r2SCAN+rVV10 predicts that the reaction O-H* + Hf(NMe2)4 → O-Hf(NMe2)3* + HNMe2 (Hf(NMe2)4 = tetrakis(dimethylamido)hafnium) at a full inhibitor layer of tris(dimethylamino)(methyl)silane (bound by SiMe(NMe2)3 + H* → SiC5H15N2* + C2H7N; 1.4 per nm²) on amorphous SiO2 surface bearing 4.1 OH groups per nm² (slab cell with a surface area of 1.45 nm²) (remark: one patch of a glass that a learned potential made; the slab has a lower form) has a transition-state H–N distance (reacting atoms) of 1.06 Å, a transition-state Hf–O distance (reacting atoms) of 3.19 Å, a transition-state O–H distance (reacting atoms) of 1.62 Å and a transition-state Hf–N distance (reacting atoms) of 2.26 Å.
r2SCAN+rVV10 predicts that the reaction O-H* + Hf(NMe2)4 → O-Hf(NMe2)3* + HNMe2 (Hf(NMe2)4 = tetrakis(dimethylamido)hafnium) at a full inhibitor layer of trichloro(propyl)silane (bound by Si(nPr)Cl3 + H* → SiC3H7Cl2* + HCl; 2.5 per nm²) on amorphous HfO2 surface bearing 6.7 OH groups per nm² (slab cell with a surface area of 1.19 nm²) (remark: a surface atom is drawn up, over an unknown barrier; an unconfirmed saddle; one patch of a glass that a learned potential made) has a transition-state H–N distance (reacting atoms) of 2.04 Å, a transition-state Hf–O distance (reacting atoms) of 2.41 Å, a transition-state O–H distance (reacting atoms) of 0.98 Å and a transition-state Hf–N distance (reacting atoms) of 2.10 Å.